Formula	Functional	Remark	Result
Ir monomer at an A step (square microfacet) on Rh(111)	r²SCAN+rVV10	this method missed its lab check on barriers; the adatom is metastable, as it's lower once it enters or rearranges the surface; the slab's magnetism may be an artefact	hopping barrier on the upper terrace 0.233 eV; hopping barrier along the step's foot 0.901 eV; barrier for descending the step by a hop, from its upper edge 0.671 eV; Ehrlich-Schwoebel barrier by a hop (descent saddle less terrace saddle) 0.416 eV; barrier for descending the step by exchange, from its upper edge 0.160 eV; Ehrlich-Schwoebel barrier by exchange (descent saddle less terrace saddle) -0.095 eV
single Mn atom adsorbed at the B step edge (triangular microfacet) of Cu(111)	RPBE	the same calculation in r2SCAN+rVV10 missed its lab check on barriers	hopping barrier on the upper terrace 0.025 eV; hopping barrier along the step's foot 0.200 eV; barrier for descending the step by a hop, from its upper edge 0.456 eV; Ehrlich-Schwoebel barrier by a hop (descent saddle less terrace saddle) 0.428 eV; barrier for descending the step by exchange, from its upper edge 0.141 eV; Ehrlich-Schwoebel barrier by exchange (descent saddle less terrace saddle) 0.114 eV
a single Ir adatom at an A step (with a square microfacet), with Bi in every second site of its edge, of Ir(111)	r²SCAN+rVV10	this method missed its lab check on barriers; the adatom is metastable, as it's lower once it enters or rearranges the surface; it may sink or react before it hops; the added element's arrangement is assumed	hopping barrier on the upper terrace 0.340 eV; hopping barrier along the step's foot 0.820 eV